Computed values

## surface reaction MoF* + H* = Mo* + HF* on the (110) facet of Mo
rev-vdW-DF2 results
remark: this method missed its lab check; the saddle is only one stage's, and another may be higher; DFT didn't follow the whole path
Ea relative to separately adsorbed reactants: 1.85 eV

## Al(CH3)* + H* → Al* + CH4* on the Ru(10-15) surface
r2SCAN+rVV10//rev-vdW-DF2 results
remark: the same calculation in rev-vdW-DF2 missed its lab check
Ea relative to separately adsorbed reactants: 1.42 eV

## CH3CH + O → CH2CH + OH reaction with all species adsorbed on Ir(111)
r2SCAN+rVV10//rev-vdW-DF2 results
remark: the same calculation in rev-vdW-DF2 missed its lab check
Ea relative to separately adsorbed reactants: 1.10 eV

## the reaction CH3* + O* → CH2* + OH* on Rh(211)
rev-vdW-DF2 results
remark: this method missed its lab check
Ea relative to separately adsorbed reactants: 1.13 eV